Computed values

Task: estimate the r2SCAN result for K2Pt(NO2)3Cl3 (space group P21/m).
Answer: DOS effective mass md* of the conduction band 4.7 mₑ, conduction band effective density of states Nc at 300 K 2.5e+20 cm^-3, energy separation to the next conduction band 0.00 eV, mh 15 mₑ, mdh* 19 mₑ and valence-band effective DOS at 300 K 2e+21 cm^-3

Q: What does r2SCAN give for monoclinic Lu4Al2O9?
A: The DOS effective mass md* of the conduction band is 0.42 mₑ, the conduction band effective density of states Nc at 300 K is 6.8e+18 cm^-3, the energy separation to the next conduction band is 1.18 eV, the mh is 14 mₑ, the mdh* is 15 mₑ and the valence-band effective DOS at 300 K is 1.4e+21 cm^-3.

Task: estimate the r2SCAN result for NaAcCd2O4 (space group I4/mmm).
Answer: DOS effective mass md* of the conduction band 0.18 mₑ, conduction band effective density of states Nc at 300 K 1.9e+18 cm^-3, energy separation to the next conduction band 4.89 eV, mh 0.73 mₑ, mdh* 4.8 mₑ and valence-band effective DOS at 300 K 2.7e+20 cm^-3

Q: What does r2SCAN give for Ce2Te7O17Br2 (space group P2/c)?
A: The DOS effective mass md* of the conduction band is 42 mₑ, the conduction band effective density of states Nc at 300 K is 6.8e+21 cm^-3, the energy separation to the next conduction band is 0.00 eV, the mh is 1.7 mₑ, the mdh* is 2.9 mₑ and the valence-band effective DOS at 300 K is 1.3e+20 cm^-3.

Task: estimate the r2SCAN result for Eu2B5O9(OH)·H2O (space group P1).
Answer: DOS effective mass md* of the conduction band 0.37 mₑ, conduction band effective density of states Nc at 300 K 5.6e+18 cm^-3, energy separation to the next conduction band of the same spin 1.06 eV, absolute energy difference between the majority- and minority-spin conduction band edges 0.18 eV and energy offset ΔE to the next same-spin valence band 0.00 eV

Q: What does r2SCAN give for Bi3O2(PO4)2 (space group P-1)?
A: The DOS effective mass md* of the conduction band is 6.4 mₑ, the conduction band effective density of states Nc at 300 K is 4.1e+20 cm^-3, the energy separation to the next conduction band of the same spin is 0.01 eV, the mh is 13 mₑ, the mdh* is 12 mₑ and the valence-band effective DOS at 300 K is 1.1e+21 cm^-3.

Q: What does r2SCAN+rVV10 give for La4N2SeS2 (space group C2/m)?
A: The DOS effective mass md* of the conduction band is 1.8 mₑ, the conduction band effective density of states Nc at 300 K is 6.1e+19 cm^-3, the energy separation to the next conduction band is 1.14 eV, the mh is 0.88 mₑ, the mdh* is 1.3 mₑ and the valence-band effective DOS at 300 K is 3.7e+19 cm^-3.

Q: What does r2SCAN+rVV10 give for α-TcCl3?
A: The DOS effective mass md* of the conduction band is 13 mₑ, the conduction band effective density of states Nc at 300 K is 1.2e+21 cm^-3, the energy separation to the next conduction band of the same spin is 0.08 eV, the mh is 30 mₑ, the mdh* is 17 mₑ and the valence-band effective DOS at 300 K is 1.8e+21 cm^-3.

Task: estimate the r2SCAN result for Ba5(BO3)3Cl (space group C2221).
Answer: DOS effective mass md* of the conduction band 0.68 mₑ, conduction band effective density of states Nc at 300 K 1.4e+19 cm^-3, energy separation to the next conduction band 0.63 eV, mh 3.7 mₑ, mdh* 3.7 mₑ and valence-band effective DOS at 300 K 1.8e+20 cm^-3

Q: What does r2SCAN+rVV10 give for C14H32Br6P2Se (space group P-1)?
A: The DOS effective mass md* of the conduction band is 5.9 mₑ, the conduction band effective density of states Nc at 300 K is 3.6e+20 cm^-3, the energy separation to the next conduction band is 0.00 eV, the mh is 27 mₑ, the mdh* is 12 mₑ and the valence-band effective DOS at 300 K is 1e+21 cm^-3.

Task: estimate the r2SCAN result for beta-BaB4O7.
Answer: DOS effective mass md* of the conduction band 2.5 mₑ, conduction band effective density of states Nc at 300 K 1e+20 cm^-3, energy separation to the next conduction band 0.01 eV, mh 4.4 mₑ, mdh* 9.7 mₑ and valence-band effective DOS at 300 K 7.6e+20 cm^-3

Task: estimate the r2SCAN+rVV10 result for Sr2CaBi2 (space group Ibam).
Answer: DOS effective mass md* of the conduction band 0.16 mₑ, conduction band effective density of states Nc at 300 K 1.5e+18 cm^-3, energy separation to the next conduction band 0.48 eV, mh 0.62 mₑ, mdh* 1.7 mₑ and valence-band effective DOS at 300 K 5.7e+19 cm^-3

Task: estimate the r2SCAN result for B8O (space group P2_1/m).
Answer: DOS effective mass md* of the conduction band 3.4 mₑ, conduction band effective density of states Nc at 300 K 1.6e+20 cm^-3, energy separation to the next conduction band 0.00 eV, mh 0.86 mₑ, mdh* 2.6 mₑ and valence-band effective DOS at 300 K 1e+20 cm^-3

Q: What does r2SCAN+rVV10 give for Sn2P2Se6 (space group Pc)?
A: The DOS effective mass md* of the conduction band is 1.5 mₑ, the conduction band effective density of states Nc at 300 K is 4.6e+19 cm^-3, the energy separation to the next conduction band is 0.19 eV, the mh is 0.86 mₑ, the mdh* is 1.8 mₑ and the valence-band effective DOS at 300 K is 6.2e+19 cm^-3.

Q: What does r2SCAN+rVV10 give for C26H26Br2CuN6O2S2 (space group P-1)?
A: The DOS effective mass md* of the conduction band is 10 mₑ, the conduction band effective density of states Nc at 300 K is 8e+20 cm^-3, the energy separation to the next conduction band of the same spin is 1.44 eV, the absolute energy difference between the majority- and minority-spin conduction band edges is 1.44 eV, the mh is 6.6 mₑ and the mdh* is 5.8 mₑ.

Q: What does r2SCAN give for FrTa(AsO4)2 (space group C2/m)?
A: The DOS effective mass md* of the conduction band is 2.2 mₑ, the conduction band effective density of states Nc at 300 K is 8.1e+19 cm^-3, the energy separation to the next conduction band is 0.68 eV, the mh is 5.5 mₑ, the mdh* is 6.1 mₑ and the valence-band effective DOS at 300 K is 3.8e+20 cm^-3.

Q: What does r2SCAN+U give for Cs2RbMn2F7 (space group I4/mmm)?
A: The DOS effective mass md* of the conduction band is 0.46 mₑ, the conduction band effective density of states Nc at 300 K is 7.8e+18 cm^-3, the energy separation to the next conduction band of the same spin is 0.69 eV, the mh is 39 mₑ, the mdh* is 26 mₑ and the valence-band effective DOS at 300 K is 3.3e+21 cm^-3.

Task: estimate the r2SCAN result for NaGdOSe (space group I-4m2).
Answer: DOS effective mass md* of the conduction band 1.7 mₑ, conduction band effective density of states Nc at 300 K 5.3e+19 cm^-3, energy separation to the next conduction band of the same spin 0.34 eV, mh 0.95 mₑ, mdh* 3.1 mₑ and valence-band effective DOS at 300 K 1.4e+20 cm^-3

Q: What does r2SCAN give for Nd3CoGaS7 (space group P63)?
A: The DOS effective mass md* of the conduction band is 5.5 mₑ, the conduction band effective density of states Nc at 300 K is 3.2e+20 cm^-3, the energy separation to the next conduction band of the same spin is 0.40 eV, the mh is 6.4 mₑ, the mdh* is 5.1 mₑ and the valence-band effective DOS at 300 K is 2.9e+20 cm^-3.

Q: What does r2SCAN give for LaGaIrO6 (space group P-31c)?
A: The DOS effective mass md* of the conduction band is 2.8 mₑ, the conduction band effective density of states Nc at 300 K is 1.2e+20 cm^-3, the energy separation to the next conduction band of the same spin is 0.00 eV, the mh is 2.8 mₑ, the mdh* is 3.7 mₑ and the valence-band effective DOS at 300 K is 1.8e+20 cm^-3.

Q: What does r2SCAN+U+rVV10 give for CsInVBr6 (space group P312)?
A: The DOS effective mass md* of the conduction band is 0.88 mₑ, the conduction band effective density of states Nc at 300 K is 2.1e+19 cm^-3, the energy separation to the next conduction band of the same spin is 0.16 eV, the mh is 20 mₑ, the mdh* is 15 mₑ and the valence-band effective DOS at 300 K is 1.4e+21 cm^-3.

Task: estimate the r2SCAN result for RbCrO3Cl (space group P2_1/c).
Answer: DOS effective mass md* of the conduction band 11 mₑ, conduction band effective density of states Nc at 300 K 8.5e+20 cm^-3, energy separation to the next conduction band 0.00 eV, mh 11 mₑ, mdh* 17 mₑ and valence-band effective DOS at 300 K 1.8e+21 cm^-3

Task: estimate the r2SCAN result for PbYAgS3 (space group C2/m).
Answer: DOS effective mass md* of the conduction band 0.34 mₑ, conduction band effective density of states Nc at 300 K 4.9e+18 cm^-3, energy separation to the next conduction band 0.60 eV, mh 0.78 mₑ, mdh* 1.6 mₑ and valence-band effective DOS at 300 K 4.9e+19 cm^-3

Task: estimate the r2SCAN+rVV10 result for CsTbGeS4 (space group P21).
Answer: DOS effective mass md* of the conduction band 2.6 mₑ, conduction band effective density of states Nc at 300 K 1.1e+20 cm^-3, energy separation to the next conduction band 0.30 eV, mh 1.0 mₑ, mdh* 2.7 mₑ and valence-band effective DOS at 300 K 1.1e+20 cm^-3